Computed values

Q: What does RPBE//rev-vdW-DF2 give for B* on Mo(110) (remark: the same calculation in rev-vdW-DF2 missed its lab check)?
A: The formation energy (against BH3(g) and H2(g)) is -0.77 eV.

Q: What does RPBE//rev-vdW-DF2 give for CCHCO adsorbed on Ru(0001) (remark: the same calculation in rev-vdW-DF2 missed its lab check)?
A: The formation energy (against CH4(g), H2O(g) and H2(g)) is 4.44 eV.